{"formula": "orthorhombic Ba7AsS5", "sg": "#63", "xc": "r2SCAN+rVV10", "Ba-5d N(E_F) per eV per Ba atom": 0.31, "As-4s N(E_F) per eV per As atom": 0.008, "As-4p N(E_F) per eV per As atom": 0.081, "S-3p N(E_F) per eV per S atom": 0.018}
{"formula": "orthorhombic Y4AuTe3", "sg": "#65", "xc": "r2SCAN+rVV10", "bulk resistivity times mean free path along the axis where the product is largest [×10⁻¹⁶ Ω m²]": 35.3}
{"formula": "trigonal TiMo2Se2S4", "sg": "#156", "xc": "r2SCAN+rVV10", "volumetric mass density [g/cm3]": 4.89}
{"formula": "rhombohedral ordered Mg0.75Hg0.25Cl2", "sg": "#166", "xc": "r2SCAN+rVV10", "density-of-states mass of conduction electrons [mₑ]": 0.50, "effective DOS N_c (T = 300 K) [cm^-3]": 9e+18, "spacing of the two lowest CBs [eV]": 2.87, "hole effective mass [mₑ]": 1.8, "m*_DOS,h [mₑ]": 7.1, "N_v at 300 K [cm^-3]": 4.7e+20}